Calculated properties

1. free-standing (010) slab of polar orthorhombic (Pca21) HfO2 with 6 cation layers, polar axis ∥ c, double-sided HF adsorption at 1 per 26 Å² per face: r2SCAN+rVV10 (remark: not checked against measurements) bulk-normalized polar displacement at the slab center (component along the bulk polarization) 108 %, modulus of the in-plane polar displacement uIP (cations relative to anions, slab centre) 0.310 Å, out-of-plane polar displacement of cations relative to anions at the film centre (magnitude) 0.000 Å
2. free-standing (101) slab of polar orthorhombic (Pca21) ZrO2 with 8 cation layers, polar c axis, 1 NH substituting for O per face in a 37 Å² surface cell: r2SCAN+rVV10 (remark: not checked against measurements; it may have no barrier to the lower form; only metastable) bulk-normalized polar displacement at the slab center (component along the bulk polarization) 55 %, modulus of the in-plane polar displacement uIP (cations relative to anions, slab centre) 0.164 Å, mid-film polar displacement δz (cations relative to anions, z toward the positive face) 0.065 Å
3. free-standing (111) slab of polar orthorhombic (Pca21) Hf0.5Zr0.5O2 with 8 cation layers, polarization along the c axis, alternating Hf/Zr layers, OH⁻ added to the positive side and H⁺ to the negative side, 1 of each per 45 Å² surface cell: r2SCAN+rVV10 (remark: not checked against measurements) bulk-normalized polar displacement at the slab center (component along the bulk polarization) 104 %, modulus of the in-plane polar displacement uIP (cations relative to anions, slab centre) 0.242 Å, mid-film polar displacement δz (cations relative to anions, z toward the positive face) 0.177 Å